DFT results

Formula, Space group, expt., Functional, Result
cadmium indium sulfide, "Ama2, orthorhombic", CdIn2S4 (Fd-3m): hole mass = 0.3 m_e, r2SCAN, harmonic mean of the directional hole effective masses 0.619 m₀
lithium indium telluride, "I4/mcm, tetragonal", -, PBEsol, harmonic mean of the directional hole effective masses 0.412 m₀; highest Γ-point phonon frequency of the simulation cell 192.4 cm⁻¹
In6Se5S, "Cm, monoclinic", -, PBE+D3(BJ), harmonic mean of the directional hole effective masses 0.121 m₀
Rb2CdI3Cl, "Immm, orthorhombic", -, PBE+D3(BJ), harmonic mean of the directional hole effective masses 1.371 m₀